First-principles data

We ran DFT (r2SCAN) on the (101) surface of YHf2Re6 (I41/amd) and found that its surface formation energy is 2.76 J/m^2.
We ran DFT (r2SCAN) on orthorhombic BaO6V2 (Pmc21) and found that its volume per atom is 16.9 Å³/atom.